{"formula": "clean Cu(110)", "case": "ordered monolayer of the phosphonic acid C10H6F17O3P (R-PO(OH)2 → RPO3H* + ½ H2, R = 1H,1H,2H,2H-perfluorodecyl), 2.79 molecules/nm², 1 per cell", "xc": "optB88-vdW on rev-vdW-DF2 geometries", "remark": "not checked against measurements; noisy by about 0.05 eV", "Φ_bare [eV]": 4.76}